Calculations on Hf$_2$Zn$_3$ [I4/mmm] with phonons alone in r²SCAN, at 300 K yield an electron λ$_{mfp}$ (300 K, r2SCAN) of 5.1 nm.